| Compound | Symmetry | Case | Functional | Substitution energy [eV] |
|---|---|---|---|---|
| tetragonal Zr3Pd2Al | P4/mmm, tetragonal | Hf_Zr defect (next to 4 Al, 4 Pd and 4 Zr), site fraction 1/12 | r2SCAN | 0.15 |